Within r2SCAN+rVV10, a (210) slab of realgar (As₄S₄) is found to have a surface energy of 0.19 J/m2. Within r2SCAN+rVV10, the (111) surface of α-P4S3 [Pnma] is found to have a surface energy of 0.15 J/m2. Fe4 P2 Y1 [P4₂/mnm, #136] was studied in a learned potential, on slabs that it relaxed and DFT didn't, where its mean surface energy of the equilibrium shape, from slabs that a learned potential relaxed and DFT didn't equals 2.11 J/m², its share of the equilibrium shape on its main form of face, from slabs that a learned potential relaxed and DFT didn't equals 51 %, its flatness of the equilibrium shape, from slabs that a learned potential relaxed and DFT didn't equals 1, its elongation of the equilibrium shape, from slabs that a learned potential relaxed and DFT didn't equals 1.02 and its sphericity of the equilibrium shape, from slabs that a learned potential relaxed and DFT didn't equals 0.96. Within r²SCAN, Ni5Pt [Cmmm] is found to have a net moment of 0.71 μB/atom.